Calculated properties

Calculations on Sb2SiTe4 (R-3m) with r2SCAN+rVV10 yield an area-normalized exfoliation energy of 20.2 meV Å⁻². Calculations on CaNiAs2 (Cmcm) with r²SCAN yield a calculated density of 5.52 g/cm³, a signed distance to the hull of all other phases (positive above) of 38 meV atom⁻¹, a cohesive energy of 3.88 eV per atom and a DOS(E_F) of 0.36 per eV per atom. With r²SCAN, we obtain for KBiO2 (C2/c, No. 15) a calculated density of 6.08 g/cm³, a signed distance to the hull of all other phases (positive above) of -42 meV atom⁻¹ and a cohesive energy of 3.70 eV per atom. With r²SCAN, we obtain for PbAu3O6 (R-3, No. 148) a G-modulus of 32 GPa and a modulus of elasticity in tension of 84 GPa. With r²SCAN, we obtain for Mg8Pb (I4/mmm, No. 139) a net spin moment of 0.0 μB/atom. Calculations on the (103) surface of Mn3FeGa4 (P4/mmm) with r²SCAN yield a surface energy of 1.2 J/m². Calculations on monoclinic SrIrO3 with r²SCAN yield a calculated density of 8.57 g/cm³, a signed distance to the hull of all other phases (positive above) of 37 meV atom⁻¹ and a cohesive energy of 5.30 eV per atom. Calculations on the (520) surface plane of SrIrP (P2_13, No. 198) with r²SCAN yield a surface energy of 1.2 J/m². Calculations on the (11-22) surface of SrAs2O6 (P-31m) with r²SCAN yield a surface energy of 0.8 J/m². With r2SCAN+rVV10, we obtain for FeTaTe3 (P21/m) an area-normalized exfoliation energy of 20.7 meV Å⁻². With r²SCAN, we obtain for Ni2Pd (I4/mmm) a mean formation energy of a set of vacancies of 1.29 eV. With r²SCAN, we obtain for the (203) surface plane of Nb3Mo2Ru (P4/mmm, No. 123) a surface energy of 3.0 J/m².